Computed values

amorphous Fe72B23Cu5 by DFT-r2SCAN (remark: a learned potential made the glass) → specific heat capacity in the harmonic approximation at 100 K 0.230 J/(g K), specific heat capacity in the harmonic approximation at 150 K 0.333 J/(g K), specific heat capacity in the harmonic approximation at 200 K 0.396 J/(g K), specific heat capacity in the harmonic approximation at 250 K 0.436 J/(g K), specific heat capacity in the harmonic approximation at 300 K 0.463 J/(g K), specific heat capacity in the harmonic approximation at 400 K 0.494 J/(g K)